DFT results

MgScAlO4 (space group R3m), neutral O vacancy by r2SCAN -> change of the net moment by a vacancy 0.00 μB
Ru2BaGe2 (space group I4/mmm, No. 139) by r2SCAN -> shear modulus 50 GPa, Young's modulus 118 GPa
Sn7TiO16 (space group Immm, No. 71) by r2SCAN -> energy of formation -2.0 eV per atom
Ga6Co7Zr4 (space group Im-3m, No. 229) by r2SCAN -> density 7.98 g/cm³, energy above competing phases 59 meV/atom, cohesive energy 4.68 eV/atom, states at Fermi level 0.55 per eV per atom
Sn3Co2S3 (space group R-3, No. 148) by the study of doping limits (r2SCAN, against HSE06's band edges) -> n-type doping limit below the conduction-band bottom 0.099 eV, p-type doping limit above the valence-band top -0.66 eV
Cr2CdSeS3 (space group Imm2, No. 44) by r2SCAN+rVV10 -> shear modulus 32 GPa, Young's modulus 85 GPa
In4Ir4Ba3 (space group I-43m, No. 217), (1 1 0) surface by r2SCAN -> surface energy 0.8 J/m²
K2SiAs2 (space group Ibam, No. 72) by r2SCAN -> energy of the cheapest swap of two unlike atoms 2.55 eV
Zr5ScN6 (space group C2/m, No. 12), dilute P solute by r2SCAN -> heat of solution of P -0.36 eV, heat of solution of P at saturation 2.52 eV, change of volume by one atom of P 12.6 Å³
Li2TaNbO6 (space group R3) by HSE06 -> computed band gap 5.1 eV
TiTe5 (space group Cmcm) by r2SCAN+D4 -> exfoliation energy 14.38 meV/Å²
rock salt TiN (space group Fm-3m, No. 225) by r2SCAN -> density 5.42 g/cm³, cohesive energy 6.68 eV/atom, states at Fermi level 0.407 per eV per atom [experimental value: density 5.3 g/cm³ (listed as bulk density), cohesive energy 6.6 eV per atom (NaCl type)]